Simulation summary

bare Pt(111), surface Pt atom (bonded to 9 Pt, and to C and O of the adsorbate; 0.4 Å above the adsorbate-free surface's top heavy atom) beside the adsorbed product of the step OMe* → O* + CH3* (earlier: OMe is adsorbed alone), coverage 0.94 per nm² by RPBE ΔSCF on r2SCAN+rVV10 geometries (remark: the program warned about the relaxation's electronic state; the product may have lower forms) → Pt 4f7/2 core-level binding energy (CLBE, Fermi-level reference, aligned to one measured peak) 71.68 eV, ΔEB(Pt 4f7/2) relative to the substrate line 0.62 eV